Calculated properties

AuSnSb (F-43m) by DFT (PBEsol) → compression modulus 79 GPa
tetragonal BaZnIn3 (I4mm), neutral boron interstitial defect, 25-atom cell, from the pure elements by MS0 (remark: doubtful: it includes the strain energy of another functional's geometry) → formation energy 2.94 eV
monoclinic Zn5In2Te4Se4 (C2) by PET-OMAD-S+D3(BJ) (machine-learned potential) → modulus of rigidity (Hill average) 21.45 GPa, E_Hill 55.87 GPa, highest Γ-point phonon frequency of the simulation cell 241.9 cm⁻¹, E_mix (ref. Zn5In2Se8 and Zn5In2Te8, both I-4m2) 15.19 meV/atom, ν_VRH 0.302, longitudinal acoustic velocity (polycrystalline average) 3.596 km s⁻¹
tetragonal ordered Sn0.875Ge0.125S0.25Se0.5Te0.25 (I4mm) by PET-OMat-S (machine-learned potential) → E_form -0.34 eV/atom
orthorhombic VPtGa (Cmcm), neutral antisite platinum on the gallium sublattice, 24-atom cell, from the pure elements by DFT (r2SCAN) → formation energy 0.18 eV
monoclinic Ga5SiP2As3Sb (Cm), far pair by CHGNet 0.3.0 (machine-learned potential) → pair binding energy (negative = bound) 0.096 eV
trigonal Ga3N2P (P3m1), neutral gallium vacancy (next to 1 N), 24-atom cell, from the pure elements by PET-OMAD-S (machine-learned potential) → formation energy 1.46 eV
tetragonal SrVCoP2(100) surface (I-4m2), 5.7 Å film by DFT (PBEsol) → WF 3.58 eV
hexagonal Nb2MoVS8 (P-6m2), phosphorus-on-sulfur substitution (site 2 of 4), 1 in 24 by r2SCAN+D3(BJ)-ATM → substitutional energy 1.83 eV
tetragonal Ca4AuZn(101) surface (P4/mmm), 10.5 Å film by DFT (r2SCAN) → surface energy per unit area 0.84 J/m^2
cubic Hf3Zn3N (Fd-3m), sulfur-on-nitrogen substitution, 1 in 4 by hybrid DFT (HSE06) → electronic DOS in a window of about ±0.4 eV centered on the Fermi energy 0.468 states/eV per atom
triclinic Ti5Hf2C2N5 (P-1), neutral nitrogen vacancy (next to 6 Ti), 28-atom cell by r2SCAN-L → electronic DOS in a window of about ±0.4 eV centered on the Fermi energy 0.364 states/eV per atom
orthorhombic LaTiO3 (Pnma), Br substituting for O (4-fold site), 1 in 24 by PBEsol+U → electronic DOS in a window of about ±0.4 eV centered on the Fermi energy 0.488 states/eV per atom
HfTaFe4 (F-43m) by hybrid DFT (HSE06) → electronic DOS in a window of about ±0.4 eV centered on the Fermi energy 0.432 states/eV per atom, electron spin polarization in an energy window around EF 36.86 %, largest on-site spin moment 2.922 μ_B
fergusonite yttrium niobate, lithium-on-niobium substitution, 1 in 8 by DFT (PBEsol) → total spin moment ms of the cell 0.000 μ_B, largest on-site spin moment 0.669 μ_B
monoclinic Sr2IrCd2 (C2/m) by DFT (PBEsol) → electronic DOS in a window of about ±0.4 eV centered on the Fermi energy 0.504 states/eV per atom